Computed values

InMg (space group No. 123), -2% biaxial strain in the (110) plane
functional: GGA-PBE
out-of-plane strain normal to (110): 1.874 %

AlMg (space group No. 10), +1% uniaxial strain along [001]
functional: MEAM (force field)
energy difference ΔE with respect to the unstrained lattice: 0.426 meV atom⁻¹
tension-positive uniaxial stress: 0.684 GPa

Ba₂O₆ScTa (space group No. 123)
functional: LDA
remark: doubtful: it includes the strain energy of another functional's geometry
enthalpy of formation: -3.5 eV per atom

Sn5S2Se3 (space group R-3m)
functional: GGA-PBE
lattice constant a: 4.226 angstrom
c-axis lattice parameter: 51.67 angstrom
crystal density: 5.577 g/cm^3
mean NN distance: 2.971 angstrom
shortest bond length from Se to its first coordination sphere: 3.018 angstrom
longest Se–neighbour distance in the first coordination sphere: 3.020 angstrom

C₄HfMoTi₂ (space group No. 12), +2.4% uniaxial strain along [010], other dimensions held
functional: LDA
density of states within about 0.2 eV of the Fermi energy: 0.337 states/eV per atom
energy difference ΔE with respect to the unstrained lattice: 10.14 meV atom⁻¹
tension-positive uniaxial stress: 12.82 GPa

O₆RuSr₂Ti (space group No. 123)
functional: LDA
density of states within about 0.2 eV of the Fermi energy: 0.382 states/eV per atom

Nb₂VW₃ (space group No. 65)
functional: SevenNet-0 (machine-learned potential)
Hill-averaged shear modulus GH: 40.61 GPa
E_Hill: 115.5 GPa

Cd₂Mg₂S₃Se (space group No. 65)
functional: GGA-PBE
atomic volume: 20 Å³/atom

MgZnO2 (space group R3m)
functional: GGA-PBE
lattice constant a: 3.270 angstrom
c-axis lattice parameter: 15.91 angstrom
crystal density: 4.114 g/cm^3
mean NN distance: 1.991 angstrom

GeSiTi₂ (space group No. 47), +1% biaxial strain in the (001) plane
functional: GGA-PBE
lattice constant a: 3.702 angstrom
b-axis lattice constant: 3.829 angstrom
c-axis lattice parameter: 4.388 angstrom
crystal density: 5.243 g/cm^3
mean NN distance: 2.663 angstrom
shortest bond length from Ti to its first coordination sphere: 2.663 angstrom

GeS₂Sn (space group No. 123)
functional: GGA-PBEsol
enthalpy of formation: -0.3 eV per atom

B₃PSb₂ (space group No. 156), +1% biaxial strain in the (0001) plane
functional: GGA-PBEsol
directional harmonic mean hole mass ⟨1/mh*⟩⁻¹: 0.227 m₀
energy difference ΔE with respect to the unstrained lattice: 2.803 meV atom⁻¹
average in-plane stress (tensile positive): 2.844 GPa

ClInPTa, two-dimensional (2D) nanosheet, +1.5% biaxial strain in its plane
functional: MACE-MPA-0 (machine-learned potential)
remark: without LO-TO splitting
highest optical phonon frequency at Γ: 294 cm^-1

α-manganese telluride (space group No. 194), +1.6% biaxial strain in the (0001) plane
functional: GGA-PBE
net magnetization: 0.0 μB per atom

CoNi₂Si₆ (space group No. 71), at 5 GPa
functional: GFN1-xTB (tight binding)
atomic volume: 14 Å³/atom

GeNbSiTi (space group No. 6), on the lattice of ZrTiSiGe
functional: LDA
mean NN distance: 2.565 angstrom
average Nb-site bond length (7 nearest neighbors): 2.706 angstrom